{"formula": "PdSiS", "sg": "Pca2_1, orthorhombic", "xc": "HSE12", "calculated bandgap [eV]": 1.0}
{"formula": "PbTi2SnO6", "sg": "Fm-3m", "case": "at 8 GPa", "xc": "HSE06", "calculated bandgap [eV]": 2.2}
{"formula": "Cu4As6N12O", "sg": "I-43m, cubic", "case": "at 6 GPa", "xc": "HSE06", "calculated bandgap [eV]": 0.0}
{"formula": "BiAu6Sc", "sg": "P4/mmm, tetragonal", "xc": "HSEsol", "calculated bandgap [eV]": 0.0}
{"formula": "ordered Sn0.5Ge0.5O2", "sg": "Cmmm, orthorhombic", "xc": "PBEsol", "calculated bandgap [eV]": 1.0}
{"formula": "C10H8Br2F2Sb2Pd", "sg": "P-1, triclinic", "xc": "HSE06", "calculated bandgap [eV]": 0.0}
{"formula": "Bi2Si3O9", "sg": "P6_3/m, hexagonal", "case": "+1.5% biaxial strain in the (10-10) plane, other dimensions held", "xc": "HSE06", "calculated bandgap [eV]": 5.1}
{"formula": "CaSrSCl2", "sg": "P2/m, monoclinic", "xc": "PBEsol", "calculated bandgap [eV]": 3.5}
{"formula": "Ta3As2", "sg": "P4/m, tetragonal", "case": "on the lattice of V3As2", "xc": "LDA", "calculated bandgap [eV]": 0.0}
{"formula": "InSiO3", "sg": "P-31m, trigonal", "case": "-3% uniaxial strain along [1-100], other dimensions held", "xc": "evGW0@r²SCAN", "calculated bandgap [eV]": 4.7}
{"formula": "N2O", "sg": "Pnma", "case": "+1.12% shear strain between [001] and [100]", "xc": "DD-r²SCANH", "calculated bandgap [eV]": 10.9}
{"formula": "SnIrZr", "sg": "P-62m, hexagonal", "xc": "HSE06", "calculated bandgap [eV]": 0.0}